With harmonic transition-state theory on optB88-vdW//rev-vdW-DF2, we obtain for the reaction Ni(acac)2* → Ni(CH3C(O)CC(CH3)O)(acac)* + H* on Al/Ni-terminated NiAl(110) precovered with 21.9 Ni per nm² (1.64 nm² cell, acac: acetylacetonate) (remark: the same calculation in rev-vdW-DF2 missed its lab check on clean surfaces' barriers; the program warned about an electronic state; the surface itself rearranges; may be too fast, as any rise to the separated fragments isn't counted) a base-10 logarithm of the forward reaction rate constant in s⁻¹ at 200 °C of -1.2, a base-10 logarithm of the forward reaction rate constant in s⁻¹ at 300 °C of 1.2 and a base-10 logarithm of the forward reaction rate constant in s⁻¹ at 400 °C of 2.9.
With harmonic transition-state theory on optB88-vdW//rev-vdW-DF2, we obtain for the reaction HF* + O* → OH* + F* on Al-terminated θ-CuAl2(001) (remark: the same calculation in rev-vdW-DF2 missed its lab check on barriers; a lower minimum lies just before the saddle) a common logarithm of the rate constant of the forward reaction in s⁻¹ per site, at 200 °C and unit coverages of 7.0, a common logarithm of the rate constant of the forward reaction in s⁻¹ per site, at 300 °C and unit coverages of 7.9 and a common logarithm of the rate constant of the forward reaction in s⁻¹ per site, at 400 °C and unit coverages of 8.5.